DFT results

Q: What does PBEsol on HSE06 geometries give for a Sc dopant on a Ga site complexed with a Ga monovacancy in GaN (gallium(III) nitride) (charge 0, spin 3/2, about Cs symmetry, nucleus: Ga with 4 N at 1.92 to 1.95 Å, 1.92 Å from the atom with the most spin, mean of 2 alike) (remark: the isotropic part lacks core polarization)?
A: The ⁶⁹Ga isotropic hyperfine coupling is -28.9 MHz and the dipolar hyperfine coupling T(⁶⁹Ga) (A∥ = A_iso + 2T) is -0.60 MHz.

Task: estimate the PBEsol on HSE06 geometries result for an In dopant on a Ga site complexed with an O monovacancy in β-gallium(III) oxide (charge +1, spin 1/2, on the Ga site with 4 O at a mean 1.84 Å and the O site with 3 Ga at a mean 1.91 Å, about Cs symmetry, nucleus: Ga with 6 O at 1.92 to 2.08 Å, 3.53 Å from the atom with the most spin, mean of 2 alike) (remark: this charge is never the stable one; the isotropic part lacks core polarization).
Answer: ⁶⁹Ga isotropic hyperfine coupling 41.3 MHz and dipolar hyperfine coupling T(⁶⁹Ga) (A∥ = A_iso + 2T) 1.13 MHz